Simulation summary

- C on O's site with added H near the interface of amorphous SiO2 on amorphous InGaZnO4 (model 2), 1.9 Å into the amorphous InGaZnO4 from interface 1: HISS (remark: one site in one model; includes a wider rearrangement of the stack; an unsure charge correction; the passivant doesn't stay bonded at the defect; its depth differs with its charge; not checked against measurements) binding energy (positive if bound) relative to a free H atom (Fermi level at the VBM of amorphous InGaZnO4) 6.13 eV, binding energy (positive if bound) relative to a free H atom (Fermi level at mid-gap of amorphous InGaZnO4) 4.35 eV